DFT results

harmonic transition-state theory on r²SCAN+rVV10//rev-vdW-DF2 run on the reaction Al(CH3)3* → Al(CH3)2* + CH3* on Rh(211) precovered with 1.7 hfac per nm², 1.78 nm² cell, hfac: hexafluoroacetylacetonate (remark: the same calculation in rev-vdW-DF2 missed its lab check on clean surfaces' barriers; the layer rearranges into a higher form than its reference, and a lower one may exist; an adsorbed state may be short-lived; it may split as it lands; the layer has a lower arrangement that the search missed; the search may have missed a lower arrangement of the layer; the slab's lower magnetic state isn't used; may be too fast, as any rise to the separated fragments isn't counted) finished: base-10 logarithm of the forward reaction rate constant in s⁻¹ at 200 °C = 6.4, base-10 logarithm of the forward reaction rate constant in s⁻¹ at 300 °C = 7.6, base-10 logarithm of the forward reaction rate constant in s⁻¹ at 400 °C = 8.5